Simulation summary

With rev-vdW-DF2, we obtain for the reaction Ru(C2H5)Cp(CO)2* + O* → Ru(CH3CH)Cp(CO)2* + OH* on Ru(10-11) (remark: this method puts whole depositions too far uphill) a reaction energy at infinite separation of the adsorbed species of -0.73 eV.